DFT results

CaHf$_2$P$_3$ (10-12) surface (P-3m1, No. 164) by r2SCAN meta-GGA => work function 3.65 eV
Y$_4$Al$_4$O$_{11}$ (P1, No. 1) by r2SCAN meta-GGA => density 5.23 g/cm³, energy above competing phases 82 meV/atom, cohesive energy 6.72 eV/atom